Calculated properties

[HISS] zinc selenide(11-20) surface (space group R3m, #160), film thickness 6.0 Å (remark: doubtful: it includes the strain energy of another functional's geometry): surface formation energy = 0.42 J m-2; vs measured: ZnSe (F-43m): surface energy = 0.6 J/m² ((110) face, fracture energy, fracture experiments)
[GGA-PBEsol] BaHfP2(11-20) surface (space group R-3m, #166), film thickness 7.8 Å: surface formation energy = 0.89 J m-2